Q: What does PBEsol+DMFT give for monoclinic PtNiMg4S8 (C2/m) (+0.8% axial strain in the [100] direction)?
A: The maximum long-time d-shell magnetic moment in the paramagnetic phase is 0.166 μ_B, the max. d-shell μ_inst is 1.136 μ_B and the quasiparticle mass enhancement factor m*/mb is 1.112.

Task: estimate the DFT (LDA) result for monoclinic AlIn2TeSe2 (Cm) ((001) biaxial strain, ε∥ = -3%, ε⊥ = 0) (remark: doubtful).
Answer: average electron effective mass 0.14 m0

Q: What does DFT (LDA) give for HfTi4Se10 (P-3m1)?
A: The average DOS within approximately ±0.4 eV of the Fermi level is 0.370 states/eV per atom.

Q: What does DFT (r2SCAN) give for tetragonal AgTi2 (I4/mmm)?
A: The lattice constant a is 2.938 Å, the c-axis length is 11.89 Å, the theoretical density is 6.587 g/cm3 and the average nearest-neighbor distance is 2.832 Å.
Experiment gives AgTi2 (I4/mmm) a = 2.96, c = 11.85 Å (MoSi2 type (C11b), converted to the accepted unit cell).

Task: estimate the DFT (r2SCAN) result for hexagonal Sc7P3 (P6_3mc).
Answer: lattice constant a 8.968 Å, c-axis length 5.684 Å, theoretical density 3.420 g/cm3 and average nearest-neighbor distance 2.655 Å

Task: estimate the PET-OMat-S (machine-learned potential) result for Rb3NiH6 (Fm-3m).
Answer: bulk modulus 18 GPa

Task: estimate the DD-r²SCANH result for triclinic C17H13F3O5S (P-1) (pressurized to 1 GPa).
Answer: calculated minimum direct energy gap 3.619 eV

Q: What does DFT (LDA) give for AgInSnTe4 (I-4) (remark: doubtful: it includes the strain energy of another functional's geometry)?
A: The formation energy from the elements is -0.12 eV/atom.